At the r2SCAN level, intermetallic ScPtGaAl [Cmc2_1] shows an average partial charge on scandium by Bader partitioning of 1.60 e, an average partial charge on platinum by Bader partitioning of -2.84 e, an average partial charge on gallium by Bader partitioning of -0.31 e and an average partial charge on aluminum by Bader partitioning of 1.55 e.
At the r2SCAN+rVV10 level, C7H6BrCl [Pna2_1] shows an average volume per atom of 12.0 Å³ per atom.